Calculated properties

As measured, CsH (Fm-3m) has a formation enthalpy of -13.48 kcal/mol (298 K, dissociation pressure). When CsH (P63/mmc) is calculated with HSE06, the formation energy is -0.17 eV/atom.

We ran PET-OMat-S (machine-learned potential) on AgAuPdSn (F-43m) and found that its formation energy is -0.22 eV/atom.

When TiMoC (R3m) is calculated with PBEsol, the formation energy is -0.47 eV/atom.

When Rb2LiAlF6 (P-3m1) is calculated with r2SCAN+SOC (remark: doubtful: it includes the strain energy of another functional's geometry), the formation energy is -3.44 eV/atom.

When RbCrSe2 (R-3m) is calculated with PET-OMat-S (machine-learned potential), the formation energy is -0.79 eV/atom.

We ran N12 on Cr2ZnC (R-3m) (remark: doubtful: it includes the strain energy of another functional's geometry) and found that its formation energy is -0.08 eV/atom.

We ran HSE06 on In10N2As5PSb2 (Pm) (remark: doubtful: it includes the strain energy of another functional's geometry) and found that its formation energy is -0.06 eV/atom.

We ran PET-OMat-S (machine-learned potential) on CaMg5Ag2 (Immm) and found that its formation energy is -0.16 eV/atom.